Calculated properties

Within DFT (r2SCAN), an O atom (neighbours Ga at 1.81 Å (which has 4 O), Zn at 1.97 Å (4 O), In at 2.15 Å (5 O); 2.81 Å from the defect) at an O vacancy (charge +1; the missing O was bonded to 2 In and 1 Ga; nearest metals Ga at 1.3 Å, In at 1.9 Å, In at 2.7 Å, Ga at 3.3 Å and Zn at 3.6 Å) in reduced-density amorphous InGaZnO₄ (ρ = 5.53 g cm⁻³) (remark: not checked against measurements; a learned potential made the glass; this form is never the stable one in HSE06) is found to have a ¹⁷O a_iso of -26.2 MHz, a principal ¹⁷O hyperfine coupling constant of smallest magnitude of -16.0 MHz, a principal value of A(¹⁷O) with the second-largest magnitude of -16.1 MHz and a principal value of A(¹⁷O) with the largest magnitude of -46.6 MHz.